First-principles data

At the the study of a defect (r²SCAN, against HSE06's band edges) level, interstitial H in BaSrScAlPo5 (Cmc21) shows a ΔH_f of the defect at E_F = E_VBM + E_g/2 in its most favorable growth limit of 1.79 eV.
According to the study of a defect (r²SCAN+rVV10, against HSE06's band edges), P on S's site in YAgS2 (Pnma) has a ΔH_f of the defect at E_F = E_VBM + E_g/2 in its most favorable growth limit of 1.71 eV, an acceptor-related emission peak energy of 1.90 eV and a classical capture barrier height in the configuration coordinate diagram of 1.96 eV.